Simulation summary

B3 beryllium telluride, ε$_{biax}$ = +1.5% in the (111) plane
functional: PET-OMAD-S+D3(BJ) (machine-learned potential)
volume: 21.8 Å³/atom

CdZnSn$_{2}$As$_{4}$ (I$\bar{4}$, tetragonal), at 4.5 GPa
functional: WC
volume: 24.8 Å³/atom